monoclinic Fe9Ge (space group C2/m, No. 12) by DFT-PBEsol -> spin polarisation near the Fermi level -4.71 %, largest spin moment on one atom 2.399 μB
rhombohedral Mn2NiMoO6 (space group R3, No. 146), P = 6 GPa by DFT-r2SCAN (remark: doubtful: the average over energy may be far from the value at the Fermi level itself, and can even change the other way) -> spin polarisation near the Fermi level -91.31 %
orthorhombic NbMoTi2O8 (space group C222, No. 21), -1.5% biaxial strain parallel to (001) by DFT-PBEsol -> spin polarisation near the Fermi level 40.98 %, largest spin moment on one atom 1.505 μB, energy relative to the unstrained cell 2.667 meV/atom, mean in-plane stress, positive in tension -2.125 GPa
tetragonal Ba2RuPbS6 (space group P4/mmm, No. 123), P = 3 GPa by DFT-r2SCAN (remark: doubtful) -> spin polarisation near the Fermi level -53.15 %